Calculated properties

Formula & System & Theory & Remark & ¹⁷O NMR quadrupolar coupling parameter C_Q [MHz] & Asymmetry parameter η of the electric field gradient tensor \\
\hline
amorphous form of InGaZnO₄ & O atom (bonded to 1 In, 2 Ga and 1 Zn at 1.88 to 2.18 Å), pristine, quenched model 7 & DFT-r2SCAN & such values missed their lab check; a learned potential made the glass & -3.16 & 0.28 \\